Ni$_{6}$AuZn$_{5}$ in P2/m, monoclinic, neutral Zn vacancy (next to 2 Au, 8 Ni and 2 Zn), 24-atom simulation cell; optB86b-vdW; DOS within ~0.4 eV of E$_{F}$ 0.611 states/eV per atom
Ti2CoNi2Si10 in R-3m, neutral Ni vacancy, 45-atom cell; HSE06; DOS within ~0.4 eV of E$_{F}$ 0.234 states/eV per atom
BiAlLa6 in P4/mmm; MS-B86bl; DOS within ~0.4 eV of E$_{F}$ 1.187 states/eV per atom
GeSi3C in R-3m, neutral Si-on-C antisite, 40-atom cell; PBEsol; DOS within ~0.4 eV of E$_{F}$ 0.087 states/eV per atom
Pt$_{2}$CuZn in P4/mmm, tetragonal, Ga at the Zn position, 1 in every 8 substituted; r2SCAN+SOC (remark: doubtful: the average over energy may be far from the value at the Fermi level itself, and can even change the other way); DOS within ~0.4 eV of E$_{F}$ 0.473 states/eV per atom
Zr5CSb3 in P63/mcm, Ti substituting for Zr (17-fold site), 1 in 20; mBEEF; DOS within ~0.4 eV of E$_{F}$ 0.533 states/eV per atom
V$_{3}$B$_{2}$ in P4/mbm, tetragonal, Y at the vanadium position (12-fold site), 1 in every 18 substituted; r2SCAN; DOS within ~0.4 eV of E$_{F}$ 0.461 states/eV per atom
TaW$_{4}$Mo$_{3}$ in Pmmm, orthorhombic, neutral W vacancy (next to 4 Mo and 4 Ta), 32-atom simulation cell; HSE06; DOS within ~0.4 eV of E$_{F}$ 0.395 states/eV per atom
AlB2-type zirconium diboride, Sb at the Zr position, 12.5% Sb doping; WC; DOS within ~0.4 eV of E$_{F}$ 0.164 states/eV per atom
D019 WIr$_{3}$, As at the W position, 1 in every 6 substituted; vdW-DF; DOS within ~0.4 eV of E$_{F}$ 0.580 states/eV per atom
BiIrTi6 in Pm-3; N12; DOS within ~0.4 eV of E$_{F}$ 1.313 states/eV per atom
In$_{2}$AlTe$_{4}$ in I-42m, tetragonal, neutral Al self-interstitial, 28-atom simulation cell; r2SCAN; DOS within ~0.4 eV of E$_{F}$ 0.181 states/eV per atom
Ti$_{6}$CuGa$_{2}$ in P-62m, hexagonal; PBEsol; DOS within ~0.4 eV of E$_{F}$ 1.151 states/eV per atom
TiSn2PtSe8 in P1, neutral Se vacancy (site 3 of 8), 24-atom cell; rev-vdW-DF2; DOS within ~0.4 eV of E$_{F}$ 0.300 states/eV per atom
1T-vanadium disulfide in P-3m1, trigonal, Ag at the vanadium position, 1 in every 9 substituted; LDA; DOS within ~0.4 eV of E$_{F}$ 0.744 states/eV per atom; spin polarisation near the Fermi level 4.00 %; total spin moment per cell 2.334 μB; largest atomic spin magnetic moment 0.387 μB
La$_{5}$Ag$_{2}$Zn in I4/mcm, tetragonal; r2SCAN+SOC; DOS within ~0.4 eV of E$_{F}$ 1.094 states/eV per atom